Computed values

Formula & Space group & Case & Functional & Remark & Result \\
\hline
Cs₄ZnAs₂ & No. 166 & - & PBEsol & - & θD from elastic constants 115.3 K \\
NiTa₂O₆ & No. 136 & (001)-oriented surface, 13.5 Å film & r²SCAN & - & electron affinity 5.22 eV \\
In₄GaPAs₄ & No. 8 & - & MACE-MPA-0 (machine-learned potential) & without LO-TO splitting & top zone-centre optical mode 313 cm-1 \\
FeCr2S4 & C2/m & (001) surface, 5.1 Å film & r²SCAN & - & density of electronic states g(E) within roughly 0.2 eV on either side of the Fermi level 0.477 states/eV per atom \\
Ru2Co & P-3m1 & (0001) surface, 12.6 Å film & HSE06 & - & density of electronic states g(E) within roughly 0.2 eV on either side of the Fermi level 0.568 states/eV per atom; spin polarization near the Fermi level -27.45 %; maximum atom-resolved spin moment 2.236 μB \\
TiNbAl2 & P4/mmm & neutral Ti-on-Al antisite, 32-atom cell, from the pure elements & r²SCAN & - & E_f 0.87 eV \\
Ga₂BN₂P & No. 44 & (100)-oriented surface, 8.0 Å film & r²SCAN & - & E_vac − E_VBM 5.51 eV \\
ScTi₃In₃ & No. 176 & (0001)-oriented surface, 11.7 Å film & r²SCAN+SOC & doubtful: it includes the strain energy of another functional's geometry & surface formation energy 1.26 J/m2 \\